{"formula": "SnGe2Si21", "sg": "Cmm2, #35", "xc": "PBE", "energy of mixing from GeSi7 and SnSi7 in the Cmm2 structure [meV/atom]": 2.403}